{"compound": "hexagonal Hf8Hg3B4Bi5", "space_group": "P-6m2", "method": "r2SCAN+rVV10", "V/N [Å³ per atom]": 21.3}
{"compound": "orthorhombic Gd2Cr3O12", "space_group": "Fddd", "method": "r2SCAN meta-GGA", "V/N [Å³ per atom]": 14.3}